Calculated properties

- H/Si(001)-(2×1) (fully covered apart from the reacting sites), band of the rock of SiH2 bonded to C and Ge (mixed with the rock of CH3 bonded to Si; one mode per cell) at the reacting site after the step SiH3CH3(g) → SiH2CH3* + H* (at the two atoms of one dimer (bare Ge and bare Ge)), slab model with a cell area of 2.4 nm²: PBEsol (remark: not checked against measurements; the product may have lower forms; rough, from few k-points) I_IR per cell (in-plane, x + y) 0.0 km/mol